Computed values

With PET-MAD-S 1.6 (machine-learned potential), we obtain for TiSnS4 in Imma a Voigt–Reuss–Hill shear modulus of 29.25 GPa, an aggregate Young's modulus Y (VRH) of 72.50 GPa, a Poisson's ratio (Voigt–Reuss–Hill average) of 0.239, a polycrystalline longitudinal sound velocity of 4.781 km s⁻¹, a transverse acoustic velocity v<sub>T</sub> in polycrystalline form of 2.799 km s⁻¹ and a Debye temperature from elastic constants of 330.5 K.
Calculations on Ge incorporated on the S sublattice in PtS in No. 84 (1 in 16) with r²SCAN+rVV10+SOC yield an energy of substitution of 1.93 eV.
With PBEsol, we obtain for the (11-20) KPbP surface in No. 186 (8.3 Å film) a surface energy of 0.47 J m⁻².
Calculations on W substituting for Zn in kesterite Cu2ZnGeS4 in I-4 (1 in 4) with MS0 (remark: doubtful: it includes the strain energy of another functional's geometry) yield an energy of substitution of 3.61 eV.
Calculations on TiAuAl in No. 107 with AM05 (remark: doubtful: it includes the strain energy of another functional's geometry) yield a ΔH<sub>f</sub> of -0.46 eV/atom.
With vdW-DF-cx, we obtain for a neutral Ti-on-Te antisite in Hf3TiSe6Te2 in P2/m (24-atom cell) an average DOS within approximately ±0.4 eV of the Fermi level of 0.537 states/eV per atom.
Calculations on the (100) Cs<sub>2</sub>Rb<sub>2</sub>OAt<sub>2</sub> surface in No. 139 (5.7 Å film) with PBEsol yield an EA of 1.71 eV.
Calculations on a thin film exposing the (110) face of Pd<sub>8</sub>Cu (about 12 Å thick ({100} on the underlying cubic axes)) with LDA yield a work function of 5.52 eV.